DFT results

- ordered PdSb0.5As0.5 [P-6m2]: DFT-PBEsol net spin moment 0.00 μB/atom
- holmium zinc titanium oxide Ho2ZnTiO6 [P2_1/m]: DFT-r2SCAN (remark: 4f moments left out) net spin moment 0.00 μB/atom
- GeH [P63mc]: DFT-HSE06 net spin moment 0.00 μB/atom
- LuIrSi [Pnma]: r2SCAN+rVV10 net spin moment 0.00 μB/atom
- elpasolite K2NaScF6 [Fm-3m]: r2SCAN+rVV10 net spin moment 0.00 μB/atom
- zirconium telluride Zr3Te4 [Pm]: r2SCAN+D4 net spin moment 0.00 μB/atom
- thallium gold selenide TlAu3Se2 [P-3m1]: r2SCAN+rVV10 net spin moment 0.00 μB/atom
- sodium mercury arsenide NaHgAs [P4/nmm]: DFT-r2SCAN net spin moment 0.00 μB/atom
- fluorite-type PtGa2 [Fm-3m]: DFT-PBEsol net spin moment 0.00 μB/atom
- molybdenum boride Mo3B4 [Immm]: DFT-r2SCAN net spin moment 0.00 μB/atom
- potassium aluminum silicide K2AlSi [P4/nmm]: DFT-r2SCAN net spin moment 0.00 μB/atom
- Si7PH7 [P1]: r2SCAN+rVV10 net spin moment 0.00 μB/atom